First-principles data

Calculations on the (11-20) surface of Ga2NAs (space group R3m) (3.6 Å film) with PBE yield an electron affinity of 3.35 eV.
With PBE+D3(BJ), we obtain for a sheet of Al2SeS (space group P-3m1) (3 layers) (remark: doubtful) an electron affinity of 4.14 eV.
Calculations on a 2D form of trigonal HSi$_3$ (space group P-3m1) (2-layer) with PBEsol yield an electron affinity of 3.82 eV.
With r2SCAN, we obtain for a 2D form of aluminum nitride an electron affinity of 2.09 eV.
With PBE0@PBE, we obtain for a 2D form of brucite (H$_2$MgO$_2$) (2-layer) an electron affinity of 0.53 eV.
With PBEsol, we obtain for a 2D form of orthorhombic indium(I) iodide (space group Cmcm) (2-layer) an electron affinity of 3.16 eV.
With HSE06@PBE, we obtain for tetragonal AlInSe$_4$Tl$_2$(100) (space group I-42m) (t$_{film}$ = 4.0 Å) an electron affinity of 4.41 eV.
With LDA, we obtain for a sheet of 3R-WS2 (space group R3m) (1 layer) an electron affinity of 4.04 eV.